DFT results

We ran r²SCAN on TiMoRh₃Co₃ (P-4m2) and found that its mass density is 10.32 g/cm^3, its average nearest-neighbor distance is 2.596 angstrom, its unit cell dimension a is 3.703 angstrom, its c is 7.382 angstrom and its mean Rh-site bond distance (CN = 12) is 2.620 angstrom.

When full-Heusler MnRh₂Ti is calculated with PBEsol, the mean atomic volume is 13.9 Å³ per atom.

When CaLaCd2 (Fm-3m) is calculated with r²SCAN, the ΔEf is -0.42 eV/atom.

We ran r²SCAN+SOC on chalcopyrite zinc silicon phosphide (I-42d) and found that its mean atomic volume is 18.9 Å³ per atom.

We ran r²SCAN on WIrCu (P4/nmm) (on the lattice of RuIrCu) and found that its ρ(300 K) is 12.4 μΩ-cm.

When Ti3AlC (Pm-3m) is calculated with r²SCAN, the mean atomic volume is 14.5 Å³ per atom.

When HfTiAgCu (P4mm) is calculated with r²SCAN, the ρλ perpendicular to the c-axis is 11.36 10⁻¹⁶ Ω m² and the out-of-plane (c-axis) ρλ product is 17.52 10⁻¹⁶ Ω m².

When ScSeF (P6₃/mmc) is calculated with QSGW, the calculated minimum direct band gap is 2.589 eV.

We ran r²SCAN on AuAsO₄ (C2/c) and found that its calculated minimum direct band gap is 2.441 eV.

When MgAu3B (Amm2) (on the lattice of MgRh3B) is calculated with r²SCAN, the DOS within ~0.2 eV of EF is 0.437 states/eV per atom, the polarization-averaged intraband plasma energy is 6.778 eV and the orientationally averaged ρλ figure of merit is 8.918 10⁻¹⁶ Ω m².

We ran MS1 on ScGeIO6 (P312) and found that its calculated minimum direct band gap is 1.438 eV.

We ran r²SCAN on BeCd₃Se₄ (I-42m) (remark: without LO-TO splitting) and found that its maximum zone-center phonon frequency (no LO-TO splitting) is 442 cm⁻¹.

We ran HISS+SOC on BaCdPt₂In (F222) and found that its DOS within ~0.4 eV of EF is 0.395 states/eV per atom.

We ran HISS on ordered Y₂Se₁.₅S₁.₅ (Pmc2₁) and found that its calculated band gap Eg is 1.78 eV.

We ran PBEsol+DMFT on lithium niobite (LiNbO₂) and found that its largest persistent d-electron local moment in the paramagnet is 0.034 μB and its largest instantaneous d-shell magnetic moment is 1.511 μB.

We ran r²SCAN+SOC on Ag2ZnAsS4 (I-42m) (on the lattice of Cu2ZnAsS4) and found that its DOS within ~0.2 eV of EF is 0.272 states/eV per atom.

We ran DSH on monoclinic barium metaplumbate perovskite (on the lattice of SrPbO3) and found that its calculated band gap Eg is 3.25 eV.

We ran WC on MnRhPtAl (F-43m) (on the lattice of MnCoPtAl) and found that its magnetization M is 1.12 Bohr magnetons per atom.

We ran PBEsol on Y4SeS5 (Cm) and found that its mean atomic volume is 25.4 Å³ per atom.

When PbLaNaSeTe₂ (Cmcm) is calculated with PBEsol, the harmonic average of the effective mass of holes over crystal directions is 0.591 m_0.

We ran r²SCAN on anatase hafnium oxide (I4₁/amd) (at 3 GPa) (remark: doubtful: two programs disagree under PBEsol) and found that its average lattice thermal conductivity at 300 K is 17.60 W/(m K), its lattice contribution to the thermal conductivity normal to the c axis at 300 K is 21.93 W/(m K), its c-axis lattice thermal conductivity at 300 K is 8.952 W/(m K) and its directionally averaged lattice thermal conductivity at 300 K without isotope scattering is 17.67 W/(m K). In the lab, HfO2 (monoclinic, P21/c) at ambient pressure shows a thermal conductivity of 1.14 W/(m K). In the lab, HfO2 (phase not stated) at ambient pressure shows a thermal conductivity of 1.1 W/(m K) (298 K).

When ordered Hg₀.₄Zn₀.₆S₀.₄Te₀.₆ (Imm2) (+2% uniaxial strain along [100]) is calculated with r²SCAN (remark: without LO-TO splitting), the maximum zone-center phonon frequency (no LO-TO splitting) is 265 cm⁻¹.

When Ag2Cu3 (C2/m) (on the lattice of Pd2Cu3) is calculated with PBEsol, the λe-ph is 0.124 and the mean free path le of conduction electrons at 300 K is 43.08 nm.

When AgMn₂InTe₄ (I-42m) (-0.75% biaxial strain in the (001) plane) is calculated with MACE-MPA-0+D3(BJ) (machine-learned potential), the lowest optical-branch frequency at the BZ center (negative for an imaginary mode) is 35.21 cm⁻¹.